Simulation summary

When a free-standing (100) slab of monoclinic (P21/c) HfO$_{2}$ with 6 cation layers (NH-for-O exchange at a coverage of 1 per 27 Å² on each surface) is calculated with one-shot HSE06 on r²SCAN+rVV10 orbitals and geometries (remark: not checked against measurements), the surface energy per unit area (mean of both faces, relative to the crystal and free NH3 and H2O at 0 K) is 2.4 J m-2, the energy with respect to the bulk monoclinic (P21/c) phase and isolated NH$_{3}$ and H$_{2}$O molecules at 0 K is 681.5 meV per cation and the energy of reaction of the bare film with NH$_{3}$ to release H$_{2}$O, per O replaced by NH (exothermic if negative) is 0.989 eV.

We ran r²SCAN+rVV10 on a free-standing (010) film of 8 cation layers cut from polar orthorhombic (Pca21) Hf0.5Zr0.5O2 (polar axis c, Hf and Zr in alternate planes, bare) (remark: not checked against measurements) and found that its surface energy per unit area (mean of both faces) is 2.2 J m-2, its E$_{rel}$ (reference: bulk monoclinic P21/c) is 495.0 meV per cation, its relative energy of the parent bulk polymorph, referenced to bulk monoclinic P21/c is 38.7 meV per cation and its unsigned vacuum potential jump ΔV$_{vac}$ between opposite faces is 0.00 eV.

We ran PBEsol on r²SCAN+rVV10 geometries on a free-standing ($\bar{1}$01) slab of monoclinic (P21/c) ZrO$_{2}$ with 8 cation layers (1 HCl adsorbed on each surface per 35 Å² cell) (remark: not checked against measurements) and found that its surface energy per unit area (mean of both faces, relative to the crystal and free HCl at 0 K) is 0.4 J m-2, its energy with respect to the bulk monoclinic (P21/c) phase and isolated HCl at 0 K is 121.6 meV per cation and its binding energy per adsorbed HCl relative to the pristine film (negative for favorable binding) is -1.990 eV.